DFT results

- MnGa2AlS6 (space group C2/c): r2SCAN meta-GGA enthalpy of formation -0.89 eV/atom